First-principles data

According to r²SCAN, AlZr3Ti5WO20 (space group P-1, triclinic) has a volume of 10.5 Å³ per atom.

At the r2SCAN+U with 3.3 eV on Co level, Zn3CoO4 (space group Pmn21, orthorhombic) (u: Co 3.3) shows an OER overpotential of 0.86 V, a ΔG_O* − ΔG_OH* of 2.09 eV and a ΔG_OH* of 0.63 eV.

According to r²SCAN, MgGeS2 (space group R-3m, rhombohedral) has a volume of 19.0 Å³ per atom.

At the r²SCAN level, the (110) surface of Li2HgZn2SnS6 (space group P-4) shows a surface formation energy of 0.59 J/m2.

At the r2SCAN+rVV10 level, ordered GaSe0.5S0.5 (space group P-3m1, trigonal) shows a theoretical electronic band gap of 1.70 eV.

At the HSE06 level, Li3La3W2O12 (space group Ia-3d, cubic) shows a ΔH_f of -2.83 eV per atom.

According to r²SCAN, Fe3Ni (111) (space group Cmmm, orthorhombic) has a surface formation energy of 2.55 J/m2.

According to r2SCAN+U, Ca9Ni8FeO18 (space group C2/m, monoclinic) has a net magnetization of 0.00 μB/atom.

At the r²SCAN level, Ta3C2N (10-10) (space group P63/mmc, hexagonal) shows a vacuum work function of 3.99 eV.

At the r²SCAN level, K2Au3Te3 (space group R32, rhombohedral) shows a ΔH_f of -0.54 eV per atom.

According to r2SCAN+U, Na2PdTiO4 (space group I4/mmm, tetragonal) has a volume of 11.9 Å³ per atom.

According to r²SCAN, ScV2O4 (space group P31, trigonal) (remark: the magnetic order is undecided) has a net magnetization of 0.14 μB/atom.

At the r²SCAN level, RbNbB2O6 (space group Pc, monoclinic) shows a net magnetization of 0.00 μB/atom.

At the r2SCAN+rVV10 level, indium titanate (space group Cmcm, orthorhombic) shows a bulk modulus K of 174 GPa.

At the HSE06 level, AuSb3I12Br8Cl24 (space group P-1, triclinic) shows a theoretical electronic band gap of 0.53 eV.

At the r²SCAN level, ScSe (space group P63/mmc) shows a net magnetization of 0.00 μB/atom.

At the r²SCAN level, MgTiGa2B3 (space group R-3m) shows a volume of 11.9 Å³ per atom.

According to r2SCAN+rVV10, Zn2InS4 (space group R-3m, rhombohedral) has a volume of 20.4 Å³ per atom.

At the r2SCAN+rVV10 level, RbKPbSnBr2Cl4 (space group P-1, triclinic) shows a formation energy ΔE_cp relative to the most competing phases of 42 meV atom⁻¹.

According to r²SCAN, WRuB4 (space group P-6m2, hexagonal) has a ΔH_f of -0.31 eV per atom.

According to r²SCAN, K3Pd8Hg (10-12) (space group P63/mmc, hexagonal) has a surface formation energy of 0.88 J/m2.

At the r2SCAN+rVV10 level, LiMg7Hg7MoSe8S8 (space group Pm, monoclinic) shows a G of 11 GPa and an E of 32 GPa.

At the PBEsol level, Ir3Si (space group I4/mcm, tetragonal) shows a G of 128 GPa and an E of 341 GPa.

According to the study of doping limits (r2SCAN+rVV10, against HSE06's band edges), calcium telluride (space group P63/mmc, hexagonal) has a p-type Fermi-level pinning energy above the valence-band maximum of -0.77 eV, an E_C − E_F at the n-type doping limit of -0.79 eV and a higher of the two doping limits, each measured into the gap from its band edge of -0.77 eV.

At the r2SCAN+rVV10 level, LiCaAs (space group P-62m, hexagonal) shows a volume of 20.6 Å³ per atom.

According to r2SCAN+rVV10, rock-salt cadmium telluride (space group Fm-3m, cubic) has a ρ of 7.20 g/cm³, an E_coh per atom of 2.29 eV per atom and a DOS at E_F of 0.43 per eV per atom. Experiment gives CdTe (ZnS type, F-43m) a cohesive energy of 99 kcal/mol, or 2.15 eV per atom (atomization enthalpy at 298 K, thermochemical cycle). Experiment gives CdTe (cubic, F-43m) a density of 5.87 g/cm³ (300 K).

According to r²SCAN, Rb2Cu2HfSe4 (space group P42/mcm) has a ρ of 5.42 g/cm³, a formation energy ΔE_cp relative to the most competing phases of 2 meV atom⁻¹ and an E_coh per atom of 4.00 eV per atom.

At the r2SCAN+D4 level, CuTe2I (001) (space group P21/c, monoclinic) shows a surface formation energy of 0.14 J/m2.

At the r²SCAN level, ordered Ta1.25Nb0.75O5 (space group C2/m, monoclinic) shows a ρ of 6.32 g/cm³, a formation energy ΔE_cp relative to the most competing phases of 17 meV atom⁻¹ and an E_coh per atom of 7.14 eV per atom.

According to r²SCAN, Ba3YIn2O4 (space group P4/nmm) has a volume of 22.7 Å³ per atom.

According to r²SCAN, K2Nb5O9 (space group P4/mmm) has a net magnetization of 0.00 μB/atom.

According to HSE06, lanthanum yttrium oxide (space group R-3, rhombohedral) has a theoretical electronic band gap of 4.78 eV.